monoclinic AgHgPS3 [Cc, monoclinic]
functional: PET-OMAD-S (machine-learned potential)
Hill shear modulus: 15.61 GPa
E_Hill: 41.02 GPa
Hill-averaged Poisson ratio: 0.314
polycrystalline longitudinal elastic wave velocity v_l: 3.164 km/s
aggregate shear-wave velocity V_S: 1.649 km/s
elastic Debye temperature θ_D: 199.1 K

Co2CuAl [P4/mmm]
functional: PET-OMat-S (machine-learned potential)
Hill shear modulus: 73.41 GPa
E_Hill: 192.0 GPa
Hill-averaged Poisson ratio: 0.307
polycrystalline longitudinal elastic wave velocity v_l: 5.909 km/s
aggregate shear-wave velocity V_S: 3.115 km/s
elastic Debye temperature θ_D: 460.2 K

orthorhombic Cd2ZnSe3 [Imm2, orthorhombic]
functional: LDA
Hill shear modulus: 20.39 GPa
E_Hill: 55.01 GPa
Hill-averaged Poisson ratio: 0.349
polycrystalline longitudinal elastic wave velocity v_l: 3.917 km/s
aggregate shear-wave velocity V_S: 1.887 km/s

WC-type niobium mononitride [P-6m2, hexagonal], at the lattice parameters of WN
functional: PET-OMAD-S (machine-learned potential)
Hill shear modulus: 227.5 GPa
E_Hill: 569.3 GPa
elastic stiffness coefficient c11: 672.8 GPa
elastic stiffness coefficient c12: 258.0 GPa
elastic stiffness coefficient c13: 194.4 GPa
elastic stiffness coefficient c33: 794.5 GPa
experiment: unstrained NbN (phase not stated): shear modulus = 156 GPa (isotropic average); unstrained NbN (ε, hexagonal, P63/mmc): Young's modulus = 480 GPa

HfZrTi2N4 [Cmme]
functional: MACE-MPA-0 (machine-learned potential)
Hill shear modulus: 130.4 GPa
E_Hill: 334.7 GPa
max. Γ phonon freq. (computed cell): 593.1 cm⁻¹
configurational energy (I-4m2 ordering taken as zero): -8.588 meV atom⁻¹
Hill-averaged Poisson ratio: 0.284
polycrystalline longitudinal elastic wave velocity v_l: 7.323 km/s

NbMnCoAl [F-43m]
functional: PBE
Hill shear modulus: 112.3 GPa
E_Hill: 284.7 GPa
elastic stiffness coefficient c11: 352.8 GPa
elastic stiffness coefficient c12: 129.0 GPa
elastic stiffness coefficient c44: 112.6 GPa
Hill-averaged Poisson ratio: 0.267

rhombohedral Co3InPbS2 [R-3m, rhombohedral]
functional: PET-OMat-S (machine-learned potential)
Hill shear modulus: 47.65 GPa
E_Hill: 119.2 GPa
elastic stiffness coefficient c11: 140.4 GPa
elastic stiffness coefficient c12: 46.64 GPa
elastic stiffness coefficient c13: 44.55 GPa
elastic stiffness coefficient c33: 168.5 GPa

monoclinic LaAu3InAl [P2/m, monoclinic]
functional: PET-OMat-S (machine-learned potential)
Hill shear modulus: 30.39 GPa
E_Hill: 81.85 GPa
Hill-averaged Poisson ratio: 0.347
polycrystalline longitudinal elastic wave velocity v_l: 3.400 km/s
aggregate shear-wave velocity V_S: 1.647 km/s
elastic Debye temperature θ_D: 198.1 K